{"compound": "MgRhIn2", "space_group": "Cmcm", "system": "(001) surface, 8.4 Å film", "method": "r2SCAN", "calculated bandgap [eV]": 0.0}
{"compound": "GdZnAsO", "space_group": "P4/nmm, No. 129", "system": "(100) slab, t_film = 3.9 Å", "method": "PBEsol", "largest on-site spin moment [μB]": 6.788}
{"compound": "CuZrP2", "space_group": "P4/nmm, No. 129", "system": "substitutional cobalt on the copper site (CoCu), substitution level 1/8", "method": "r2SCAN", "substitution energy [eV]": -0.3}
{"compound": "SrSnS2", "space_group": "Cm, No. 8", "system": "substitutional barium on the strontium site (BaSr), 25% Ba doping", "method": "r2SCAN", "lattice constant a [Å]": 6.060, "lattice parameter b [Å]": 5.993, "c [Å]": 6.062, "mean dopant-site bond length (CN = 6) [Å]": 3.123, "change in average atomic volume [%]": 1.935}
{"compound": "Ba6MoW3O18", "space_group": "R3", "method": "GAM", "remark": "doubtful: it includes the strain energy of another functional's geometry", "E_form [eV per atom]": -2.3}
{"compound": "Ba3Nb2S7", "space_group": "I4/mmm, No. 139", "system": "neutral sulfur self-interstitial (S_i), 24-atom host supercell", "method": "r2SCAN+SOC", "average DOS within approximately ±0.4 eV of the Fermi level [states/eV per atom]": 0.262}
{"compound": "Cd4FeOSe4", "space_group": "I-4", "system": "(100) surface, 13.6 Å film", "method": "r2SCAN+rVV10", "average DOS within approximately ±0.2 eV of the Fermi level [states/eV per atom]": 0.168, "spin polarisation near the Fermi level [%]": -93.90, "largest on-site spin moment [μB]": 3.423}
{"compound": "Hf2V3Rh", "space_group": "R-3m, No. 166", "system": "neutral antisite hafnium on the vanadium sublattice (Hf_V), 24-atom cell, chemical potentials of the pure elements", "method": "rev-vdW-DF2", "remark": "doubtful: it includes the strain energy of another functional's geometry", "formation energy E_f [eV]": 0.7}
{"compound": "MoPd6Al", "space_group": "P4/mmm, No. 123", "system": "substitutional tin on the aluminum site (SnAl), substitution level 1/4", "method": "PBEsol", "substitution energy [eV]": 0.8}
{"compound": "Pt3Pd", "space_group": "P6_3/mmc, No. 194", "system": "(0001) slab, t_film = 9.3 Å", "method": "r2SCAN+D3(BJ)-ATM", "specific surface energy [J m⁻²]": 1.7}
{"compound": "Cu2HgGeS2Se2", "space_group": "Fmm2", "system": "(110) surface, 11.2 Å film", "method": "LDA", "vacuum work function [eV]": 5.5}
{"compound": "GeAs2Te4", "space_group": "R-3m", "system": "Br substituting for Te (6-fold site), 1 in 16", "method": "r2SCAN+rVV10", "calculated maximum bandgap in the neighbourhood of the Fermi energy [eV]": 0.395, "calculated gap between the highest occupied and lowest unoccupied levels [eV]": 0.000}
{"compound": "Ba2SrWO6", "space_group": "C2/m, No. 12", "system": "(010) slab, t_film = 9.0 Å", "method": "r2SCAN", "E_vac − E_CBM [eV]": 2.5}
{"compound": "Co4Ni5", "space_group": "I4/mmm, No. 139", "system": "(100) slab, t_film = 3.7 Å", "method": "r2SCAN", "vacuum work function [eV]": 4.3}
{"compound": "3R-CuInO2", "system": "substitutional bismuth on the copper site (BiCu), substitution level 1/7", "method": "WC", "remark": "doubtful: it includes the strain energy of another functional's geometry", "substitution energy [eV]": 0.7}
{"compound": "AsSe2", "space_group": "C2/m, No. 12", "system": "sheet, 2 ML", "method": "LDA", "E_vac − E_CBM [eV]": 4.3}
{"compound": "ScTi4Rh5", "space_group": "P4/mmm, No. 123", "system": "(101) slab, t_film = 11.7 Å", "method": "PBEsol", "vacuum work function [eV]": 3.9}
{"compound": "K3ZnF6", "space_group": "I4/m, No. 87", "system": "neutral fluorine self-interstitial (F_i), 30-atom cell, chemical potentials of the pure elements", "method": "HSE06", "remark": "doubtful: it includes the strain energy of another functional's geometry", "formation energy E_f [eV]": 0.2}
{"compound": "MgIn2", "space_group": "C2/c, No. 15", "system": "(001) slab, t_film = 6.9 Å", "method": "PBEsol", "specific surface energy [J m⁻²]": 0.7}
{"compound": "Cu3Au-type TiPt3", "system": "substitutional iron on the titanium site (FeTi), substitution level 1/8", "method": "r2SCAN", "spin polarisation near the Fermi level [%]": -18.85, "total magnetization of the cell [μB]": 4.647, "largest on-site spin moment [μB]": 3.619}
{"compound": "CaPt7Sb2P2", "space_group": "I4/mmm, No. 139", "system": "substitutional indium on the antimony site (InSb), substitution level 1/4", "method": "SCAN+rVV10", "remark": "doubtful: it includes the strain energy of another functional's geometry", "substitution energy [eV]": 0.1}
{"compound": "SnO2", "space_group": "P6_222, No. 180", "method": "TPSSh", "calculated bandgap [eV]": 3.2, "expt.": "SnO2 (P42/mnm): band gap = 3.6 eV (n-type)"}
{"compound": "Ru2Al3", "space_group": "I4/mmm, No. 139", "system": "substitutional platinum on the ruthenium site (PtRu), substitution level 1/10", "method": "vdW-DF3-opt1", "average DOS within approximately ±0.4 eV of the Fermi level [states/eV per atom]": 0.244}
{"compound": "PtPdSi", "space_group": "P4/nmm, No. 129", "system": "neutral antisite platinum on the palladium sublattice (PtPd), 24-atom cell, chemical potentials of the pure elements", "method": "r2SCAN", "formation energy E_f [eV]": 0.1}